formula, space group, theory, remark, result
Rb2NbI6, C2/m, r2SCAN+rVV10, -, net magnetization 0.00 μ_B/atom
NiTi6N4, Cmcm, HSE, -, theoretical bandgap 0.00 eV
SrZnGa, P-6m2, r²SCAN, "metallic, and in good metals electrons carry most of the heat", "K/G 1.74; longitudinal speed of sound 3.73 km/s; sound velocity v_T (shear mode) 2.12 km/s; mean acoustic wave velocity 2.36 km/s; Debye temperature θ_D 241 K; κ_ph,min 0.52 W m⁻¹ K⁻¹"
KAuUTe3, Cmcm, r2SCAN+rVV10, -, net magnetization 0.00 μ_B/atom
Sc3Pt3Al8, C2/m, r²SCAN, -, C11 189 GPa; C12 83.5 GPa; C13 81.4 GPa; C22 213 GPa; C23 96.8 GPa; C33 198 GPa
HfTaSnC, P-3m1, r²SCAN, -, ε_1 at 633 nm 0.07; ε_2 at 633 nm 16
Mg2PdSi2, C2/m, r²SCAN, -, mean atoms-in-molecules (AIM) basin volume for Mg 6.3 Å^3; mean atoms-in-molecules (AIM) basin volume for Pd 24.4 Å^3; mean atoms-in-molecules (AIM) basin volume for Si 24.3 Å^3
MgInRhO4, P4122, r²SCAN, -, average electron effective mass 0.46 m_0
CaVTeO6, P-31c, r²SCAN, -, rate of change of the band gap with pressure -6.7 meV/GPa; theoretical bandgap volume deformation potential α_V 0.66 eV; theoretical slope of the minimum direct gap vs. ln(V/V_0) 0.30 eV; slope of ln(magnetic moment) vs. ln(volume) 0.31; bulk modulus 99.1 GPa
Cu13Ge2, P-1, r²SCAN, -, Bader partial charge averaged over Cu sites 0.01 e; Bader partial charge averaged over Ge sites -0.07 e
TiW2, Fmmm, r²SCAN, -, enthalpy of formation -0.01 eV atom⁻¹
Sr2AuGa3Al4, P-4m2, r²SCAN, -, unscreened Drude plasma energy 4.45 eV; unscreened plasma energy (minimum over polarisation directions) 2.05 eV; ħω of the lowest plasmon 12.91 eV; percentage of solar radiation absorbed by an opaque slab 41 %; luminous transmittance T_lum for a 10 nm thin film 17 %; hyperbolic window width 0.00 eV